Calculated properties

Ce<sub>2</sub>Co<sub>15</sub>Ga<sub>2</sub> in R-3m / r2SCAN / average Bader volume of Ce: 18.1 Å^3 / average Bader volume of Co: 12.4 Å^3 / average Bader volume of Ga: 12.8 Å^3
Rb<sub>4</sub>Tc<sub>6</sub>S<sub>13</sub> in C2/c / r2SCAN / average Bader volume of Rb: 28.6 Å^3 / average Bader volume of Tc: 12.7 Å^3 / average Bader volume of S: 28.0 Å^3
Bi<sub>2</sub>O<sub>2</sub>Se (bismuth oxyselenide) in C2/c / r2SCAN+rVV10 / average Bader volume of Bi: 20.4 Å^3 / average Bader volume of O: 13.7 Å^3 / average Bader volume of Se: 30.2 Å^3
La<sub>2</sub>Au<sub>3</sub>ZnAl<sub>4</sub> in P-4m2 / r2SCAN / average Bader volume of La: 22.4 Å^3 / average Bader volume of Au: 33.3 Å^3 / average Bader volume of Zn: 20.5 Å^3 / average Bader volume of Al: 10.2 Å^3